1. F-doped (112̄3)[11̄00] symmetric tilt GB in hcp Ru, one solute per 0.83 nm² of boundary area: r²SCAN (remark: this method missed its lab check) segregation energy at the most stable site, relative to a substitutional site in bulk Ru (negative = favorable segregation) -2.09 eV